Simulation summary

titanium tantalum silicide (TiTaSi$_{2}$) (space group No. 25); DFT-PBEsol; formation energy -0.46 eV per atom
MgGeN$_{2}$ (space group No. 156); DFT (LDA); formation energy -0.66 eV per atom
CuPt-ordered GaAs$_{0.5}$Sb$_{0.5}$ (space group No. 160); PET-MAD-S 1.6 (machine-learned potential); formation energy -0.31 eV per atom
Sr2HfPbO6 (space group Pmm2); DFT-PBE (remark: doubtful: it includes the strain energy of another functional's geometry); formation energy -2.57 eV per atom
LiMg$_{14}$Ga intermetallic (space group No. 38); DFT-PBEsol; formation energy -0.03 eV per atom
KNaNiF4 (space group I4mm); DFT-PBEsol; formation energy -2.25 eV per atom
Zr$_{2}$TiSiO$_{8}$ (space group No. 82); SevenNet-0 (machine-learned potential); formation energy -3.14 eV per atom
indium gallium aluminum nitride (In$_{5}$GaAlN$_{7}$) (space group No. 160); DFT-r2SCAN (remark: doubtful: it includes the strain energy of another functional's geometry); formation energy -0.29 eV per atom